Q: What does r2SCAN+rVV10 on rev-vdW-DF2 geometries give for an ordered monolayer of the carboxylic acid C7H5F9O2 (R-COOH → RCOO* + ½ H2, R = 1H,1H,2H,2H-perfluorohexyl) on pristine (110) facet of Ta (remark: not checked against measurements; a small difference, which magnifies errors; at one density or more, a carboxylate has bent over, and binds through its carbon too)?
A: The ΔE per added molecule (2.61 → 3.26 molecules/nm², ΔE < 0 favorable) is -5.5 eV and the ΔE per added molecule (3.26 → 3.72 molecules/nm², ΔE < 0 favorable) is -2.7 eV.

Task: estimate the r2SCAN+rVV10 on rev-vdW-DF2 geometries result for an ordered monolayer of the thiol C10H5F17S (R-SH → RS* + ½ H2, R = 1H,1H,2H,2H-perfluorodecyl) on clean NiAl(110) (remark: not checked against measurements; a small difference, which magnifies errors).
Answer: ΔE per added molecule (2.47 → 2.89 molecules/nm², ΔE < 0 favorable) -2.2 eV and ΔE per added molecule (2.89 → 3.46 molecules/nm², ΔE < 0 favorable) -2.6 eV